| crystal | space group | method | remark | result |
|---|---|---|---|---|
| Rb | Im-3m | r²SCAN | At 298 K the displacement of Rb is too large for harmonic theory to hold | avg. on-site spring constant k of Rb 5 N/m |
| SrGe$_3$S$_4$ | Pm, No. 6 | r²SCAN | - | avg. on-site spring constant k of Sr 82 N/m; avg. on-site spring constant k of Ge 102 N/m; avg. on-site spring constant k of S 99 N/m |
| Mg3V2Al18 | Fd-3m | r²SCAN | - | avg. on-site spring constant k of Mg 50 N/m; avg. on-site spring constant k of V 240 N/m; avg. on-site spring constant k of Al 109 N/m |
| TaFeGe | Pnma | r²SCAN | - | avg. on-site spring constant k of Ta 190 N/m; avg. on-site spring constant k of Fe 157 N/m; avg. on-site spring constant k of Ge 239 N/m |
| Cs2AgNbSe4 | Fddd | r²SCAN+rVV10 | - | avg. on-site spring constant k of Cs 26 N/m; avg. on-site spring constant k of Ag 66 N/m; avg. on-site spring constant k of Nb 349 N/m; avg. on-site spring constant k of Se 113 N/m |
| Sr$_6$Se$_5$S | C2/m, No. 12 | r²SCAN+rVV10 | - | avg. on-site spring constant k of Sr 79 N/m; avg. on-site spring constant k of Se 78 N/m; avg. on-site spring constant k of S 70 N/m |
| Ag$_2$HgSnTeS$_3$ | Cm, No. 8 | r²SCAN+rVV10 | - | avg. on-site spring constant k of Ag 49 N/m; avg. on-site spring constant k of Hg 62 N/m; avg. on-site spring constant k of Sn 194 N/m; avg. on-site spring constant k of Te 110 N/m; avg. on-site spring constant k of S 118 N/m |
| ordered Sc$_{0.25}$Ga$_{0.75}$N | Cm, No. 8 | r²SCAN | - | avg. on-site spring constant k of Sc 325 N/m; avg. on-site spring constant k of Ga 267 N/m; avg. on-site spring constant k of N 272 N/m |
| ordered In$_{0.875}$Al$_{0.125}$P | F$\bar{4}$3m, No. 216 | r²SCAN+rVV10 | - | avg. on-site spring constant k of In 148 N/m; avg. on-site spring constant k of Al 150 N/m; avg. on-site spring constant k of P 172 N/m |
| BaAl$_4$O$_7$ | Pnma, No. 62 | r²SCAN | - | avg. on-site spring constant k of Ba 50 N/m; avg. on-site spring constant k of Al 478 N/m; avg. on-site spring constant k of O 295 N/m |
| CdInPS | R3m, No. 160 | r²SCAN+rVV10 | - | avg. on-site spring constant k of Cd 91 N/m; avg. on-site spring constant k of In 151 N/m; avg. on-site spring constant k of P 172 N/m; avg. on-site spring constant k of S 123 N/m |
| potassium hexaiodorhenate | P2$_1$/c, No. 14 | r²SCAN+rVV10 | - | avg. on-site spring constant k of K 20 N/m; avg. on-site spring constant k of Re 177 N/m; avg. on-site spring constant k of I 62 N/m |